Calculated properties

1. La₄S₄TeSe (space group C2/m, monoclinic): AM05 computed E_g 2.03 eV